We ran r2SCAN+rVV10 on rescaled rev-vdW-DF2 geometries on a single Mg-for-Mo substitution 4.6 Å deep in the Si-terminated (10-11) slab of hexagonal MoSi2 (remark: the same calculation in rev-vdW-DF2 missed its lab check on pure metals) and found that its substitution energy of Mg for Mo relative to bulk Mg and bulk Mo is 2.82 eV.
We ran RPBE on rescaled rev-vdW-DF2 geometries on the Cu_Si defect 5.0 Å beneath the Si/Ti-terminated (210) surface of TiSi (b shortest, a longest axis (b < c < a)) (remark: the same calculation in rev-vdW-DF2 missed its lab check on pure metals) and found that its substitution energy of Cu for Si relative to bulk Cu and bulk Si is 1.28 eV.